Calculated properties

P42/nmc tetragonal ZrO$_{2}$ containing 9.38% silicon on the metal sites, stress-free, one quasi-random Zr29Si3O64 cell; DFT-PBEsol (remark: the same calculation in r2SCAN+rVV10 missed its lab check); energy relative to the antipolar Pbca phase: -101.2 meV per formula unit